We ran r2SCAN on AuAgBr<sub>6</sub> (space group P312, no. 149) and found that its formation energy is -0.25 eV/atom.
When corundum-type vanadium sesquioxide (space group R-3c, no. 167) (biaxial ε<sub>∥</sub> = -3.6%, (10-10) plane) is calculated with r2SCAN, the net magnetic moment is 0.80 μB/atom.